DFT results

| formula | symmetry | case | method | remark | result |
|---|---|---|---|---|---|
| amorphous multicomponent oxide with In, Ga and Zn cations in a mole ratio of 1:3:6 | - | O atom (bonded to 1 In, 1 Ga and 1 Zn; 2.47 Å from the defect) at interstitial H (charge -1; as H on metal; nearest metals Zn at 1.6 Å, In at 2.2 Å, Zn at 2.6 Å, Ga at 2.7 Å and Ga at 3.1 Å) | r2SCAN meta-GGA | not checked against measurements; a learned potential made the glass; usually not the lowest form at this charge; includes a lasting rearrangement of the glass; without the cell's charged background, about 0.2 eV higher per unit of positive charge; with the core hole its sign may differ | initial-state O 1s binding-energy shift (relative to its element's mean in the defect-free film) -0.20 eV; initial-state O 1s binding-energy shift (relative to the same atom without the defect) -0.05 eV |
| 4H-silicon carbide | P63mc, No. 186 | Cu_Si, polytype 4H, site Si_h, q = -2, unpaired electrons: 1, N_def = 1E20 cm^-3, carrier scattering excluded, direction-averaged | PBEsol (partly with r2SCAN force constants) + T-matrix and Boltzmann transport | the same calculation in r2SCAN missed its lab check on dopants that give free carriers; the defect's scattering is probably a little low; leaves out scattering by the defect's spin or reorientation; rough, as its electronic state depends on the k-points; sensitive to a small gap between the defect's levels | lattice thermal conductivity at 200 K 222 W/(m K); lattice thermal conductivity at 400 K 106 W/(m K); lattice thermal conductivity at 600 K 74.9 W/(m K) |
| a shorted capacitor of tetragonal (P4mm) PbZr0.5Ti0.5O3 (001) between Pd(001) electrodes | - | 16 cation planes thick, ending in (Zr,Ti)O2 below and PbO above, ordered alloy, fcc Pd strained to fit the film, single domain, at the top electrode | r2SCAN+rVV10 | this method missed its lab check; sensitive to the k-mesh; sensitive to spin; an interface reacted; includes any change in the interface's bonding | change in the electron barrier on polarization switching (pointing away from the electrode minus toward it) -0.29 eV; effective screening length -0.016 Å |
| Ga_i near the a-HfO2/a-In3GaZn2O8 interface | - | 0.0 Å into the amorphous In3GaZn2O8 from interface 2, bonded to 4 O at charge +3, bonded to 1 Ga + 3 O at charge +1 | TASK | one site in one model; includes a wider rearrangement of the stack; not converged with the cell's size; the same calculation in HSE06 missed its lab check | effective correlation energy U (charge +2) -1.84 eV |
| a shorted capacitor of polar (Pca21) HfO2 (001) between Si-ended MoSi2(001) electrodes | - | 8 cation planes thick, tetragonal MoSi2 strained to fit the film, abrupt single-domain model, polarization counted from cubic fluorite, polarized from bottom to top, with one O moved from the film's outermost layer into the electrode at the bottom interface, one per 52 Å², neutral cell | r2SCAN+rVV10 | this method missed its lab check | energy to move that O into the electrode 3.91 eV |
| m-zirconia | - | Ta_Zr–Ca_Zr pair, charge -2, spin 1/2, about C1 symmetry, nucleus: Ca with 7 O at 2.22 to 2.43 Å, part of the defect, 3.31 Å from the atom with the most spin | PBEsol on HSE06 geometries | - | quadrupole coupling eQVzz/h of ⁴³Ca -1.54 MHz; net spin on the atom (in its Voronoi cell) 0.001 electrons |
| carbon | Fd-3m, No. 227 | Sn_C–Mg_C pair, charge +2, spin 1, about C3v symmetry, nucleus: C with 4 C at 1.51 to 1.56 Å, 1.51 Å from the atom with the most spin, mean of 6 alike | HSE06 hybrid DFT | probably depends on the cell's size | isotropic ¹³C hyperfine coupling a -4.13 MHz; axial ¹³C hyperfine coupling b (A∥ = a + 2b) 1.15 MHz; net spin on the atom (in its Voronoi cell) 0.011 electrons; net s spin on the atom (in its PAW sphere) -0.001 electrons; net p spin on the atom (in its PAW sphere) 0.007 electrons |
| ruthenium monosilicide | Pm-3m, No. 221 | Fe interstitial migration | r2SCAN meta-GGA | not checked against measurements | migration barrier (in all three dimensions) 0.21 eV; solution energy at the highest saddle (against bulk Fe) 6.57 eV |